DFT results

Within TASK on r2SCAN geometries, V-doped 4H-SiC (P6₃mc, 1.3×10²¹ cm⁻³, 2.78% of C sites substituted) (neutral charge state, periodic dopant images, hexagonal site coordinated by 4 Si, cell held at the pristine r2SCAN lattice, point symmetry m (Cs), SOC neglected) (remark: not checked against measurements; another form is close in energy, and other methods may prefer it) is found to have a share of the conduction band edge on V of 11 % and a spin splitting of the conduction band edge (minority minus majority) of 0.003 eV.